Computed values

- non-crystalline In–Ga–Zn oxide with [In]:[Ga]:[Zn] = 2:2:1, Ga atom (bonded to 4 O at 1.80 to 1.90 Å), no defects, quench #5: LAK on r2SCAN geometries (remark: such values missed their lab check; a learned potential made the glass) quadrupole coupling C_Q of ⁷¹Ga 27.6 MHz
- cyclic CCH$_{2}$CH$_{2}$CHCHCHCH$_{2}$CH adsorbed on the Rh(211) surface: optB88-vdW//rev-vdW-DF2 (remark: the same calculation in rev-vdW-DF2 missed its lab check) formation energy (against CH4(g) and H2(g)) 6.13 eV
- OSG network (SiCOH) of composition Si$_{27}$C$_{18}$O$_{45}$H$_{54}$ with 1.5 silicon atoms per CH3 group, reaction Si-CH3 + HCl → Si-Cl + CH4 of one molecule with one Si-CH3 bond, one typical bond, r = 1.84 Å, θ(Si–C–X) = 107°/112°/113°, nearest neighbors of attacked Si: 3 O and 1 C, of leaving C: 3 H and 1 Si: r2SCAN on r2SCAN+rVV10 geometries (remark: not checked against measurements; the glass is a bond-switching model) energy of the molecule beside the bond before it reacts (relative to the free gas and the empty glass) 0.23 eV
- [BF$_{3}$(OH)]− in water, singlet, tetrahedral structure: B3LYP-D4/C-PCM with no outer waters shortest bond length from B to F 1.420 Å, longest bond length from B to F 1.430 Å, bond length from B to hydroxide 1.436 Å
- the reaction SiH2Cl2* → SiH2Cl* + Cl* on Si-terminated NbSi2(10-12) precovered with 5.2 I per nm², 1.53 nm² cell: r2SCAN+rVV10//rev-vdW-DF2 (remark: not checked against measurements; the surface itself rearranges) reaction energy (each species adsorbed separately) -0.59 eV
- AlMe2Cl adsorbed on bare WC(0001), ending in W, coverage 1.14 per nm², reacted: split into AlC2H6 (on W) and Cl (on W), 1 Al-Cl bond opened: r2SCAN+rVV10 (remark: this method missed its lab check; counts from the monomer, though the vapour can be largely dimers; other products may be lower) reactive adsorption energy from the gas (negative if exothermic) -2.97 eV
- aqueous cleavage of the Si-O bond of Si(OH)2F-OSiH3 (a cluster model of SiO2) by water (helped by acetic acid), explicit solvation by 3 further H2O, 1 mol dm⁻³ etchant, by an associative mechanism: ωB97M-V/SMD//B3LYP-D4 (remark: this method missed its lab check) electronic energy of the third intermediate relative to the separated reactants (adduct) -15.5 kJ/mol, electronic energy of the fourth transition state relative to the separated reactants (Si-O breaks) -15.8 kJ/mol, electronic energy of the product complex relative to the separated reactants -40.9 kJ/mol
- wurtzite AlN with B on 6.25% of the cation sites, stress-free, one quasi-random Al45B3N48 cell: DFT-LDA (remark: the same calculation in r2SCAN+rVV10 missed its lab check) electromechanical coupling kt² 7.1 %